First-principles data

When the Ta-Sn compound Ta5Sn (space group No. 65) is calculated with rev-vdW-DF2 (remark: doubtful: it includes the strain energy of another functional's geometry), the formation energy is -0.02 eV per atom.
When WMo2STe3Se2 (space group Cm) is calculated with rev-vdW-DF2, the formation energy is -0.46 eV per atom.
When Mg2C3 (magnesium carbide) (space group No. 58) is calculated with LDA (remark: doubtful: it includes the strain energy of another functional's geometry), the formation energy is 0.18 eV per atom. In the lab, it shows a formation enthalpy of 79.5 kJ/mol, or 0.165 eV/atom (298 K).
When TaWSi (tantalum tungsten silicide) (space group No. 189) is calculated with r²SCAN, the formation energy is -0.44 eV per atom.
We ran GGA-PBEsol on MoWSb3 (space group Cm) and found that its formation energy is 0.10 eV per atom.
We ran HSE on Mn2Co4Ga2C (manganese cobalt gallium carbide) (space group No. 139) (remark: doubtful: it includes the strain energy of another functional's geometry) and found that its formation energy is -0.02 eV per atom.
We ran GGA-PBEsol on Ba2HgAsP (space group No. 36) and found that its formation energy is -0.91 eV per atom.
When YLuBiSbO8 (space group No. 5) is calculated with HSE, the formation energy is -2.20 eV per atom.